{"formula": "tetragonal As3GeHf2(001) surface", "sg": "P-4m2", "case": "sites: 1", "xc": "RPA, on RPBE's structures", "E_ads(H) from the RPA [eV]": -0.34}
{"formula": "Rh2NbGa", "sg": "I4/mmm", "case": "(112) surface, sites: 1", "xc": "RPA, on RPBE's structures", "E_ads(H) from the RPA [eV]": -0.54}
{"formula": "orthorhombic GeSi2Ti3(001) surface", "sg": "Cmcm", "case": "sites: 1", "xc": "RPA, on RPBE's structures", "E_ads(H) from the RPA [eV]": -0.23, "E_ads(N) from the RPA [eV]": -1.29, "adsorption energy difference (H minus N) in the random phase approximation [eV]": 1.07}
{"formula": "rhombohedral B4Mg3(0001) surface", "sg": "R-3m", "case": "sites: 1", "xc": "RPA, on RPBE's structures", "E_ads(H) from the RPA [eV]": -0.06, "RPA adsorption energy of CH3 [eV]": 0.72, "adsorption energy difference (H minus CH3) in the random phase approximation [eV]": -0.78}
{"formula": "cubic CuNiZn2(110) surface", "sg": "Fm-3m", "case": "sites: 1", "xc": "RPA, on RPBE's structures", "remark": "relaxed again to a volume 8% larger than its try's", "E_ads(H) from the RPA [eV]": -0.36}
{"formula": "trigonal Ga3Pt2(11-20) surface", "sg": "P-3m1", "case": "sites: 2", "xc": "RPA, on RPBE's structures", "E_ads(H) from the RPA [eV]": -0.08, "RPA adsorption energy of CO [eV]": -0.59, "adsorption energy difference (H minus CO) in the random phase approximation [eV]": 0.51}
{"formula": "tetragonal Ag2CuSbSe4(001) surface", "sg": "I-42m", "case": "sites: 1", "xc": "RPA, on RPBE's structures", "remark": "relaxed again to a volume 10% larger than its try's", "E_ads(H) from the RPA [eV]": 0.13}
{"formula": "FeNiPt2", "sg": "P4/mmm", "case": "(111) surface, sites: 1", "xc": "RPA, on RPBE's structures", "E_ads(H) from the RPA [eV]": -0.43}
{"formula": "tetragonal ruthenium oxide (RuO2)", "sg": "P4_2/mnm", "case": "(110) face, sites: 1", "xc": "RPA, on RPBE's structures", "E_ads(H) from the RPA [eV]": -1.22}
{"formula": "orthorhombic AlHf2Si3(001) surface", "sg": "Amm2", "case": "sites: 1", "xc": "RPA, on RPBE's structures", "E_ads(H) from the RPA [eV]": 0.12, "E_ads(N) from the RPA [eV]": -0.55, "adsorption energy difference (H minus N) in the random phase approximation [eV]": 0.67}
{"formula": "orthorhombic PdSn2(100) surface", "sg": "Cmce", "case": "sites: 1", "xc": "RPA, on RPBE's structures", "E_ads(H) from the RPA [eV]": 0.32, "RPA adsorption energy of CO [eV]": -0.63, "adsorption energy difference (H minus CO) in the random phase approximation [eV]": 0.95}
{"formula": "Ni3InC", "sg": "Pm-3m", "case": "(100) surface, sites: 1", "xc": "RPA, on RPBE's structures", "E_ads(H) from the RPA [eV]": -0.30}
{"formula": "Ta3Au2N2", "sg": "P63/mmc", "case": "(0001) surface, sites: 1", "xc": "RPA, on RPBE's structures", "E_ads(H) from the RPA [eV]": -0.15}
{"formula": "rhombohedral CuPdRu(0001) surface", "sg": "R-3m", "case": "sites: 2", "xc": "RPA, on RPBE's structures", "E_ads(H) from the RPA [eV]": -0.28, "RPA adsorption energy of CO [eV]": -0.91, "adsorption energy difference (H minus CO) in the random phase approximation [eV]": 0.64}
{"formula": "Pt2SnBi", "sg": "P-6m2", "case": "(10-10) surface, sites: 1", "xc": "RPA, on RPBE's structures", "E_ads(H) from the RPA [eV]": -0.35}
{"formula": "PtGaSe", "sg": "P213", "case": "(100) surface, sites: 1", "xc": "RPA, on RPBE's structures", "E_ads(H) from the RPA [eV]": -0.08, "RPA adsorption energy of OH [eV]": 0.16, "adsorption energy difference (H minus OH) in the random phase approximation [eV]": -0.24}
{"formula": "orthorhombic Pd2PtSr2(112) surface", "sg": "Immm", "xc": "RPA, on RPBE's structures", "E_ads(H) from the RPA [eV]": -0.66, "RPA adsorption energy of CO [eV]": -1.57, "adsorption energy difference (H minus CO) in the random phase approximation [eV]": 0.91}
{"formula": "Ni3CdInS2", "sg": "R-3m", "case": "(0001) surface, sites: 1", "xc": "RPA, on RPBE's structures", "remark": "relaxed again to a volume 9% larger than its try's", "E_ads(H) from the RPA [eV]": -0.09, "E_ads(S) from the RPA [eV]": -0.57, "adsorption energy difference (H minus S) in the random phase approximation [eV]": 0.48}
{"formula": "monoclinic BeLi2Pd2(10-1) surface", "sg": "Pm", "xc": "RPA, on RPBE's structures", "E_ads(H) from the RPA [eV]": -0.52}
{"formula": "D024 HfPd3(0001) surface", "sg": "P6_3/mmc", "case": "sites: 2", "xc": "RPA, on RPBE's structures", "E_ads(H) from the RPA [eV]": -0.66, "RPA adsorption energy of CO [eV]": -0.64, "adsorption energy difference (H minus CO) in the random phase approximation [eV]": -0.02}